DFT results

Calculations on a-Ag<sub>7</sub>In<sub>11</sub>Se<sub>52</sub>Te<sub>30</sub> with r2SCAN+rVV10 (remark: a learned potential made the glass) yield a material density of 5.54 g/cm^3.